Simulation summary

Crystal, Space group, System, Theory, Remark, Result
Ti2SnO6, #162, Al_{Ti} defect, r2SCAN with HSE06 band edges, further charges may be stable, emission linewidth at 300 K for electron capture by the 0 charge state 0.65 eV
Sr2ScGaO5, Ima2, Sr on Sc's site, r2SCAN with HSE06 band edges, further charges may be stable, emission linewidth at 300 K for electron capture by the 0 charge state 0.76 eV
CaWO4, #88, Nb_{W} defect, r2SCAN with HSE06 band edges, further charges may be stable, emission linewidth at 300 K for electron capture by the 0 charge state 0.70 eV
B1 CaSe, -, V_{Se} defect, r2SCAN+rVV10 with HSE06 band edges, further charges may be stable, emission linewidth at 300 K for electron capture by the +2 charge state 0.37 eV
Ba2MgAs2, Cmc21, interstitial Ba, r2SCAN+rVV10 with HSE06 band edges, further charges may be stable, emission FWHM at 300 K for hole capture in charge state +1 0.26 eV
BaWTeO5F2, #14, "O_{F} defect, Wyckoff position 4e at (0.42, 0.03, 0.6)", r2SCAN with HSE06 band edges, -, emission linewidth at 300 K for electron capture by the 0 charge state 0.79 eV
Bi3Ga5O12, #230, V_{O} defect, r2SCAN with HSE06 band edges, further charges may be stable, emission FWHM at 300 K for hole capture in charge state +1 0.69 eV
CsTbZnSe3, #63, "F_{Se} defect, 8f site, fractional coordinates 0, 0.38, 0.56", r2SCAN+rVV10 with HSE06 band edges, -, emission FWHM at 300 K for hole capture in charge state -1 0.50 eV